DFT results

* Al3B3Sb4As2 (P3m1), -2.4% equibiaxial strain in (0001), other strain components zero: DFT (r2SCAN) mean nearest-neighbour distance 2.316 Å, shortest Al–neighbor distance in the first coordination shell 2.388 Å, longest Al bond length in the first coordination shell 2.642 Å